DFT-PBE run on ZrMoO₅ (Pm), biaxially strained by +1% in the (010) plane finished: maximum first-shell bond length around molybdenum = 2.266 Å, out-of-plane strain ε_⊥ for the (010) orientation = -0.208 %
Stillinger-Weber (force field) run on Cd₃ZnS₂Se₂ (P3m1) finished: cell volume per atom = 25 Å3/atom
GFN1-xTB (tight binding) run on TlIn₃PAs₃ (Amm2) finished: G_Hill = 18.40 GPa, polycrystalline Young's modulus (Hill) = 49.38 GPa, isotropic Poisson ratio (VRH) = 0.342, polycrystalline longitudinal sound velocity = 3.603 km s⁻¹, transverse elastic wave velocity in the polycrystal = 1.766 km s⁻¹, Debye temperature from elastic constants = 193.7 K
DFT-PBE run on ZnSnO₃ (R32), biaxially strained by -2.4% in the (0001) plane finished: cell length a = 5.218 Å, c = 14.72 Å, ρ = 6.663 g/cm³, avg. NN distance r_NN = 2.034 Å, distance from zinc to the closest atom in its first coordination shell = 2.022 Å, maximum first-shell bond length around zinc = 2.022 Å
PET-OMat-S (machine-learned potential) run on Pt₃NiSi₄ (Pm) finished: bulk modulus B_0 = 170 GPa
optB88-vdW run on ZrPtSi (F-43m), constrained to the TiPtSi lattice finished: lowest zone-center optical phonon frequency (negative if imaginary) = 254.4 cm⁻¹
DFT-PBEsol run on Au₄NF (P-43m) finished: ρ = 12.25 g/cm³, maximum first-shell bond length around gold = 2.181 Å
DFT (LDA) run on InS (P6₃/mmc) finished: E_form = -0.6 eV per atom; vs lab value: InS (Pnnm): formation enthalpy -140.6 kJ/mol, or -0.7286 eV/atom (298 K)
DFT-PBEsol run on Cs2TeI6 (Fm-3m) finished: isotropic Poisson ratio (VRH) = 0.281, polycrystalline longitudinal sound velocity = 2.003 km s⁻¹, transverse elastic wave velocity in the polycrystal = 1.107 km s⁻¹, Debye temperature from elastic constants = 104.4 K
DFT-PBEsol run on CdZnW₂O₈ (P2), uniaxial strain ∥ [010]: +1% finished: hole effective mass m_h* harmonically averaged over directions = 1.056 m_0, E_strain = 0.309 meV per atom, stress along the uniaxial loading direction (positive for tension) = 1.032 GPa
DFT-PBE run on InGaAs₂ (R3m), biaxially strained by -1.5% in the (0001) plane finished: cell length a = 4.161 Å, c = 41.78 Å, ρ = 5.318 g/cm³, avg. NN distance r_NN = 2.539 Å, distance from gallium to the closest atom in its first coordination shell = 2.483 Å, maximum first-shell bond length around gallium = 2.531 Å
DFT-PBE run on CuZnO₂ (R-3m), at p = 12 GPa finished: DOS within ~0.2 eV of E_F = 0.511 states/eV per atom, average electron speed at the Fermi level = 2.311 10⁵ m/s, spin polarization P close to the Fermi level = -100 %, highest spin magnetic moment among all atomic sites = 0.642 μB
DFT-PBEsol run on CaHoPd₂ (Fm-3m), biaxially strained by +3% in the (001) plane (remark: not the ground state) finished: cell volume per atom = 21 Å3/atom
DFT-PBE run on Ni2InSb (Pmn21), +0.75% uniaxial strain along [010] finished: DOS within ~0.2 eV of E_F = 0.389 states/eV per atom
DFT-PBEsol run on L12 Ni3Pt (Pm-3m) (remark: doubtful) finished: net magnetic moment μ = 0.6 μ_B/atom; vs lab value: saturation moment per atom 0.415 μB (Cu3Au type, 0 K, ordered state)
DFT-PBE run on MgCdZn₄O₆ (Cm), uniaxial strain ∥ [010]: -2.4% finished: hole effective mass m_h* harmonically averaged over directions = 0.486 m_0, E_strain = 2.611 meV per atom, stress along the uniaxial loading direction (positive for tension) = -2.638 GPa